| Compound | Method | Remark | Binding energy of the free neutral atom to the sheet (positive if bound) [eV] |
|---|---|---|---|
| Te adsorbed on free-standing single-layer 2H-MoTe2 | r2SCAN+rVV10 | not checked against measurements | 1.35 |